Simulation summary

Within PBEsol+DMFT, monoclinic W2Mo2CrC5 (Pm, #6) (Amm2-type order, 0% pairs of dissimilar atoms) is found to have a largest lasting magnetic moment of any d shell in the paramagnetic regime of 0.092 μ_B, a maximum instantaneous local moment of a d shell of 1.858 μ_B and a m*/m_band of 1.073.

TiCo2Ge (P42/mmc) was studied in PBEsol+DMFT, where its largest lasting magnetic moment of any d shell in the paramagnetic regime equals 0.389 μ_B, its maximum instantaneous local moment of a d shell equals 1.599 μ_B and its m*/m_band equals 1.587.

MoOs3 (Pmmn) (-0.75% biaxial strain in the (100) plane) was studied in PBEsol+DMFT, where its largest lasting magnetic moment of any d shell in the paramagnetic regime equals 0.050 μ_B, its maximum instantaneous local moment of a d shell equals 1.740 μ_B and its m*/m_band equals 1.018.

Within PBEsol+DMFT, SnHfMoSe6 (P3m1) is found to have a largest lasting magnetic moment of any d shell in the paramagnetic regime of 0.596 μ_B, a maximum instantaneous local moment of a d shell of 1.988 μ_B and a m*/m_band of 1.498.

orthorhombic La3LuCo4Sn2 (Amm2, #38) (at 3 GPa) was studied in PBEsol+DMFT, where its largest lasting magnetic moment of any d shell in the paramagnetic regime equals 0.400 μ_B, its maximum instantaneous local moment of a d shell equals 1.464 μ_B and its m*/m_band equals 1.573.

Within PBEsol+DMFT, tetragonal TiCo5Ni4 (P4/mmm, #123) is found to have a largest lasting magnetic moment of any d shell in the paramagnetic regime of 1.355 μ_B, a maximum instantaneous local moment of a d shell of 1.753 μ_B and a m*/m_band of 3.313.

CrTe2 (Pnnm) (+1% biaxial strain in the (001) plane, other dimensions held) was studied in PBEsol+DMFT (remark: not the ground state), where its largest lasting magnetic moment of any d shell in the paramagnetic regime equals 2.724 μ_B and its maximum instantaneous local moment of a d shell equals 3.111 μ_B.

Within PBEsol+DMFT, monoclinic CuMn2Se4 (C2/m, #12) is found to have a largest lasting magnetic moment of any d shell in the paramagnetic regime of 3.666 μ_B and a maximum instantaneous local moment of a d shell of 3.830 μ_B.